Calculated properties

crystal & symmetry & system & functional & result & measured \\
\hline
HgNiSe$_2$ & No. 12 & - & r2SCAN+rVV10 & mass density 8.21 g/cc; energy relative to competing phases 45 meV/atom; E$_{coh}$ per atom 3.05 eV/atom; density of states at the Fermi level 0.20 per eV per atom & - \\
HfSe & No. 164 & no spin & r2SCAN+rVV10 & mass density 8.84 g/cc; E$_{coh}$ per atom 5.51 eV/atom; density of states at the Fermi level 1.011 per eV per atom & - \\
Sr$_4$Ni$_2$O$_7$ & No. 12 & - & r2SCAN+U & mass density 5.38 g/cc; energy relative to competing phases 12 meV/atom; density of states at the Fermi level 0.07 per eV per atom & - \\
MgCN2 & R-3m & - & DFT-r2SCAN & mass density 2.47 g/cc; energy relative to competing phases -317 meV/atom; E$_{coh}$ per atom 5.48 eV/atom & - \\
CeReRuB$_6$ & No. 44 & - & DFT-r2SCAN & mass density 9.00 g/cc; energy relative to competing phases 78 meV/atom; E$_{coh}$ per atom 6.60 eV/atom; density of states at the Fermi level 0.43 per eV per atom & - \\
Ti3CrCo4Si4 & P-62m & - & DFT-r2SCAN & mass density 5.98 g/cc; energy relative to competing phases 42 meV/atom; E$_{coh}$ per atom 5.22 eV/atom; density of states at the Fermi level 0.54 per eV per atom & - \\
dimolybdenum pentoxide (Mo$_2$O$_5$) & No. 2 & - & r2SCAN+U & mass density 4.18 g/cc; energy relative to competing phases 33 meV/atom & - \\
Na$_3$Co$_4$Sn$_{13}$ & No. 223 & - & DFT-r2SCAN & mass density 7.02 g/cc; energy relative to competing phases 109 meV/atom; E$_{coh}$ per atom 3.21 eV/atom; density of states at the Fermi level 0.47 per eV per atom & - \\
manganese orthotitanate (Mn$_2$TiO$_4$) & No. 164 & - & r2SCAN+U & mass density 4.20 g/cc; energy relative to competing phases 121 meV/atom & Mn2TiO4 (phase not stated): density = 4.54 g/cm³ \\
LaV$_3$O$_6$ & No. 173 & - & r2SCAN+U & mass density 5.48 g/cc; energy relative to competing phases 80 meV/atom & - \\
nitrogen(IV) oxide (NO$_2$) & No. 62 & - & rev-vdW-DF2 & mass density 1.97 g/cc; energy relative to competing phases 97 meV/atom & NO2 (solid, Im-3): density = 1.979 g/cm³ (78 K) \\
Li$_{16}$Cu$_8$V$_7$O$_{28}$(PO$_4$) & No. 1 & - & r2SCAN+U & mass density 3.67 g/cc; energy relative to competing phases 32 meV/atom & - \\